## Zn5In2TeSe7 in Cm, no. 8
r²SCAN results
E_form: -0.75 eV atom⁻¹

## A15 Nb3Si in Pm-3n, Bi substituting for Si, 12.5% Bi
r²SCAN results
near-Fermi-level density of states (DOS, window half-width ≈ 0.4 eV): 0.979 states/eV per atom

## potassium scandium ruthenium oxide (K2ScRuO6) in Fm-3m, no. 225, Ba_K, sublattice concentration 1/8
LDA results
near-Fermi-level density of states (DOS, window half-width ≈ 0.4 eV): 0.411 states/eV per atom

## calcium manganese nitride (Ca3MnN3) in Cmcm, no. 63, O_N (5-fold site), sublattice concentration 1/12
TASK results
cell spin magnetic moment: 1 μB
largest on-site spin moment: 3.070 μB

## InGa4P5 in I-4m2, (100) surface, 5.9 Å film
r²SCAN results
ionization potential (IP): 5.42 eV

## Sc2Au4ZnGa in R-3m, (11-20) surface, 6.9 Å film
HSE06 results
remark: doubtful: it includes the strain energy of another functional's geometry
surface formation energy: 1.06 J m-2

## scandium hafnium zirconium nitride (Sc2Hf3Zr3N8) in Fmmm, no. 69
r²SCAN results
density: 8.990 g/cm^3
mean NN distance: 2.254 Å
lattice parameter along the a axis: 9.072 Å
b-axis lattice constant: 9.074 Å
unit-cell parameter c: 9.075 Å
average distance d_avg from Zr to the 6 nearest atoms: 2.281 Å

## Ru-In compound RuIn3, thin film exposing the (100) face, thickness ≈ 7 Å, Ga substituted for the outermost In
HSEsol+SOC results
remark: doubtful: this k-mesh is coarse for a metal
workfunction: 3.96 eV

## Nb-Cr compound Nb6Cr7 in R-3m, no. 166, (10-11) face, 4.2 Å thick layer
r²SCAN results
near-Fermi-level density of states (DOS, window half-width ≈ 0.2 eV): 1.239 states/eV per atom

## plutonium hydride (PuH3) in P-3m1, no. 164, Y_Pu, sublattice concentration 1/12
r²SCAN results
remark: doubtful: it includes the strain energy of another functional's geometry
substitution energy: -0.28 eV

## rammelsbergite (NiAs2) in Pnnm
r²SCAN results
E_form: -0.29 eV atom⁻¹

## δ-Pd2Al3 in P-3m1, Ga substituting for Pd, 1 in 12
r²SCAN results
average distance from the dopant site to its 11 nearest neighbors: 2.746 Å
relative variation of the volume per atom: 0.814 %